CdI2-type zirconium diselenide; DD-r2SCANH with spin-orbit coupling; theoretical band gap: 0.75 eV [experiment: optical gap 1.2 eV (nominal composition, actually Se-deficient, optical measurements)]
Bi2Sn2Te2S3 (space group P-3m1); HSE06+D3; energy of formation: -0.37 eV per atom
YbPd2Pb (space group Fm-3m); DFT-r2SCAN; volume: 19.8 Å³ per atom
Ba5Bi6O18 (space group R3m); DFT-r2SCAN; volume: 15.7 Å³ per atom